According to DFT (r2SCAN), LaAuSn2 (space group Immm) has an interband part of Im ε(ω) at a photon energy of 0.5 eV of 75, an interband part of Im ε(ω) at a photon energy of 0.75 eV of 48, an interband part of Im ε(ω) at a photon energy of 1 eV of 38, an interband part of Im ε(ω) at a photon energy of 1.25 eV of 29, an interband part of Im ε(ω) at a photon energy of 1.5 eV of 22 and an interband part of Im ε(ω) at a photon energy of 2 eV of 20.

According to DFT (r2SCAN), ScNi2Al (space group No. 194) has an interband part of Im ε(ω) at a photon energy of 0.5 eV of 49, an interband part of Im ε(ω) at a photon energy of 0.75 eV of 17, an interband part of Im ε(ω) at a photon energy of 1 eV of 11, an interband part of Im ε(ω) at a photon energy of 1.25 eV of 21, an interband part of Im ε(ω) at a photon energy of 1.5 eV of 23 and an interband part of Im ε(ω) at a photon energy of 2 eV of 15.

According to DFT (r2SCAN), NaPd4As3 (space group No. 44) has an interband part of Im ε(ω) at a photon energy of 0.5 eV of 61, an interband part of Im ε(ω) at a photon energy of 0.75 eV of 44, an interband part of Im ε(ω) at a photon energy of 1 eV of 37, an interband part of Im ε(ω) at a photon energy of 1.25 eV of 23, an interband part of Im ε(ω) at a photon energy of 1.5 eV of 21 and an interband part of Im ε(ω) at a photon energy of 2 eV of 18.

According to DFT (r2SCAN), Y2MnCo3 (space group No. 194) has an interband part of Im ε(ω) at a photon energy of 0.5 eV of 52, an interband part of Im ε(ω) at a photon energy of 0.75 eV of 55, an interband part of Im ε(ω) at a photon energy of 1 eV of 41, an interband part of Im ε(ω) at a photon energy of 1.25 eV of 38, an interband part of Im ε(ω) at a photon energy of 1.5 eV of 29 and an interband part of Im ε(ω) at a photon energy of 2 eV of 21.

According to r2SCAN+rVV10, Ba2BiAs2 (space group Immm) has an interband part of Im ε(ω) at a photon energy of 3 eV of 12 and an interband part of Im ε(ω) at a photon energy of 5 eV of 6.5.

At the DFT (r2SCAN) level, SmZnGa (space group No. 194) shows an interband part of Im ε(ω) at a photon energy of 0.5 eV of 113, an interband part of Im ε(ω) at a photon energy of 0.75 eV of 30, an interband part of Im ε(ω) at a photon energy of 1 eV of 19, an interband part of Im ε(ω) at a photon energy of 1.25 eV of 25, an interband part of Im ε(ω) at a photon energy of 1.5 eV of 22 and an interband part of Im ε(ω) at a photon energy of 2 eV of 12.

According to DFT (r2SCAN), Sr2PdGa4Ge3 (space group No. 115) has an interband part of Im ε(ω) at a photon energy of 0.5 eV of 88, an interband part of Im ε(ω) at a photon energy of 0.75 eV of 34, an interband part of Im ε(ω) at a photon energy of 1 eV of 28, an interband part of Im ε(ω) at a photon energy of 1.25 eV of 32, an interband part of Im ε(ω) at a photon energy of 1.5 eV of 24 and an interband part of Im ε(ω) at a photon energy of 2 eV of 25.

At the DFT (r2SCAN) level, La2MgIrO6 (space group No. 148) shows an interband part of Im ε(ω) at a photon energy of 0.5 eV of 10, an interband part of Im ε(ω) at a photon energy of 0.75 eV of 2.4, an interband part of Im ε(ω) at a photon energy of 1 eV of 0.29, an interband part of Im ε(ω) at a photon energy of 1.25 eV of 0.01, an interband part of Im ε(ω) at a photon energy of 1.5 eV of 0.00 and an interband part of Im ε(ω) at a photon energy of 2 eV of 0.02.